ZnMgO2 [Cm] was studied in PBEsol, where its cell volume per atom equals 11.9 A^3/atom.
Within PBE, Ni2Pt4Ge3 [Amm2] is found to have a cell volume per atom of 14.9 A^3/atom.
Au2InSb3 [P3m1] (at 1.5 gigapascals) was studied in r2SCAN, where its cell volume per atom equals 30.0 A^3/atom.
Sm2TiAlO6 [P4/mmm] (at 4.5 GPa) was studied in PET-OMat-S (machine-learned potential), where its cell volume per atom equals 11.0 A^3/atom.
PdPt2Ni9 [P4/mmm] was studied in EAM (force field), where its cell volume per atom equals 11.6 A^3/atom.
Within MEAM (force field), Co4Fe9Mn3 [Pmmm] (+1.5% strain applied along the [001] axis) is found to have a cell volume per atom of 11.8 A^3/atom.
HfNb3S4O4 [Cmmm] was studied in PBE, where its cell volume per atom equals 15.9 A^3/atom.
Hf2ZrTiO8 [Cm] was studied in SevenNet-0 (machine-learned potential), where its cell volume per atom equals 13.8 A^3/atom.
GeSi3 [P-4m2] was studied in MACE-MPA-0 (machine-learned potential), where its cell volume per atom equals 21.1 A^3/atom.
GaAlN2 [P3m1] (+1.5% biaxial strain in the (10-10) plane) was studied in PET-MAD-S 1.6 (machine-learned potential), where its cell volume per atom equals 11.1 A^3/atom.
Within MACE-MPA-0+D3(BJ) (machine-learned potential), Mo2SSe2Te [P3m1] is found to have a cell volume per atom of 20.5 A^3/atom.
NbScLa2 [Pmm2] was studied in LDA (remark: doubtful), where its cell volume per atom equals 24.4 A^3/atom.
Within PBE, AlGa5As6 [R3] ((0001) biaxial strain, ε = +1.2%) is found to have a cell volume per atom of 24.4 A^3/atom.
Within PBE, CuW2 [Fm-3m] is found to have a cell volume per atom of 16.4 A^3/atom.
TaW2HfSi4 [Pm] was studied in r2SCAN, where its cell volume per atom equals 15.1 A^3/atom.
Within PBEsol, Pt4ZrSr [F-43m] ((110) biaxial strain, ε = -0.75%) is found to have a cell volume per atom of 18.0 A^3/atom.